1. bare Cu(111), (cyclopentadienyl)tris(dimethylamido)hafnium adsorbed on a full inhibitor layer of hexanethiol (bound by HexSH → C6H13S* + ½ H2; 6.1 per nm²), less one molecule per cell,, 1.48 nm² cell, gas at 10 Pa: transition-state theory on optB88-vdW//r2SCAN+rVV10 (remark: not checked against measurements; with estimated vibrations) log₁₀ of the equilibrium fractional surface coverage of the undissociated molecule at 250 °C, reactions excluded -8.1